Simulation summary

Calculations on an O atom (bonded to 1 In and 2 Ga; to 1 In, 2 Ga and 1 Zn without the defect; 2.24 Å from the defect) at an O vacancy holding one H (charge -1; as H on metal; the missing O was bonded to 2 In, 1 Ga and 1 Zn; nearest metals In at 2.0 Å, Zn at 2.0 Å, Ga at 2.5 Å, In at 2.6 Å and Zn at 3.1 Å) in a-In–Ga–Zn–O with cation ratio In:Ga:Zn = 1:3:6 with HSE06 on r²SCAN geometries (remark: such values missed their lab check; a learned potential made the glass; the structure isn't a minimum in HSE06; metals trap two of the electrons, and in HSE06 such forms are almost never as stable as charge +1; includes a lasting rearrangement of the glass) yield a ¹⁷O quadrupole coupling C_Q (eQV_zz/h) of 4.73 MHz. With r²SCAN molecular dynamics, we obtain for one impact of a neutral 25 eV Ar atom on Cl/Si(100) at a coverage of 10.2 atoms/nm² (starting from the clean p(2×2) buckled-dimer surface) (incidence ⊥ surface, Cl 1.95 Å off the incident axis at depth 1.1 Å, Si 1.75 Å off it at depth 4.3 Å, slab T = 0 K, depth from the top host atom (+ below, − above)) (remark: one trajectory, not a mean) an instantaneous depth of the bombarding particle 39.2 fs into the trajectory of 1.80 angstrom, an instantaneous depth of the bombarding particle 46.1 fs into the trajectory of 2.41 angstrom, an instantaneous depth of the bombarding particle 68.2 fs into the trajectory of 3.99 angstrom, an instantaneous depth of the bombarding particle 76.8 fs into the trajectory of 4.28 angstrom, an instantaneous depth of the bombarding particle 233.4 fs into the trajectory of 3.83 angstrom and an instantaneous depth of the bombarding particle 380.4 fs into the trajectory of 1.52 angstrom. Calculations on the reaction SiHOC(CH3)(CHC(CH3)(O))* → acac* + SiH* on Ru(0001) (acac: acetylacetonate) with harmonic transition-state theory on rev-vdW-DF2 (remark: this method missed its lab check on barriers) yield a log10 of the forward rate constant in s⁻¹ at 200 °C of 8.8, a log10 of the forward rate constant in s⁻¹ at 300 °C of 9.6, a log10 of the forward rate constant in s⁻¹ at 400 °C of 10.2 and a lg(k_rev/s⁻¹) at 300 °C, site-normalised, unit coverages of 9.1. With optB88-vdW//rev-vdW-DF2, we obtain for TiBr4 adsorbed on Si-terminated C54-TiSi2(111) precovered with 8.8 Si per nm² (1.36 nm² cell) (remark: the same calculation in rev-vdW-DF2 missed its lab check on clean surfaces; an adsorbed state may be short-lived) a change in adsorbate binding energy from the clean surface (positive = weakened, negative = strengthened) of 0.18 eV. With RPBE//rev-vdW-DF2, we obtain for the reaction Mo(OH)Cl4* + H* → MoCl4* + H2O* on Si-terminated hexagonal MoSi2(10-11) (remark: the surface itself rearranges; the saddle is only one stage's, and another may be higher; DFT didn't follow the whole path) an activation energy relative to the separately adsorbed reactants of 1.95 eV. With LC-ωPBE-D3(BJ)/SMD//B3LYP-D4 with no outer waters and a literature proton hydration energy, we obtain for the aqueous equilibrium [GeF2(OH)3]⁻ + H2O ⇌ [GeF2(OH)4]²⁻ + H⁺ (remark: the same calculation in ωB97M-V/SMD missed its lab check; the method's mean absolute error on like measurements is 4.1 log units) an acid ionization constant (pK_a) at 25 °C of 20.4. Calculations on an O atom (bonded to 3 In and 1 Zn; 2.29 Å from the defect) at interstitial H (charge -1; as H on metal; nearest metals In at 1.9 Å, In at 2.0 Å, In at 2.2 Å, In at 3.2 Å and Zn at 3.3 Å) in amorphous indium-zinc oxide (5:1 In:Zn) with HSE06 on r²SCAN geometries (remark: such values missed their lab check; a learned potential made the glass; usually not the lowest form at this charge) yield a ¹⁷O quadrupole coupling C_Q (eQV_zz/h) of 1.77 MHz. Calculations on the gas-phase dissociation iPr-amd⁺ (rearranged) → (CH3)2CHNC(CH3)N⁺ (rearranged) + iPr (parent molecule: the neutral radical of the N,N'-diisopropylacetamidinato ligand) with ωB97M-V//ωB97X-D3(BJ) (remark: not checked against measurements) yield a dissociation energy D_0 of 3.19 eV. With scalar-relativistic Hartree-Fock, we obtain for an isolated pair of neutral Mg and Cd atoms (lowest electronic state found, relative to the separate atoms) (remark: not checked against measurements) a V(r = 0.5 Å) of 1112.8 eV, a V(r = 0.6 Å) of 635.6 eV, a V(r = 0.7 Å) of 389.1 eV, a V(r = 0.8 Å) of 250.7 eV, a V(r = 0.9 Å) of 162.6 eV and a V(r = 1 Å) of 104.6 eV. Calculations on the gas-phase reaction Al(CH3CH(CH3)O)(CH3)2 + cyclo[NHSiH2NHSiH2] → Al(NHSiH2NHSiH2CH3)(CH3CH(CH3)O)(CH3) (second reactant: a molecular model of a silazane ring of two Si; surface modeled: silicon nitride) with PW6B95-D3(BJ)//ωB97X-D3(BJ) (remark: not checked against measurements; the new group bends back onto the metal, which a surface may not allow; a structure keeps a stray imaginary mode) yield a 298 K reaction enthalpy of -164.2 kJ mol⁻¹. Calculations on an O atom (bonded to 2 In and 1 Ga at 1.83 to 2.19 Å) in amorphous InGaZnO4 of low density (5.24 g/cm³) (defect-free, quenched sample 4) with DFT-r2SCAN (remark: such values missed their lab check; a learned potential made the glass) yield a ¹⁷O quadrupole coupling C_Q (eQV_zz/h) of 3.31 MHz and a quadrupole asymmetry parameter η of 0.64. With DFT-r2SCAN, we obtain for hcp-Ti symmetric tilt GB, GB plane (30-34), tilt axis [1-210] (remark: r2SCAN puts another bulk phase lower) a maximum interstitial hole radius (hole center to nearest nucleus) of 2.06 angstrom.